DFT results

When Li3BaCuSe3 (lithium barium copper selenide) [Pmm2, no. 25] is calculated with DFT-r2SCAN, the r2SCAN electronic dielectric constant is 5.83.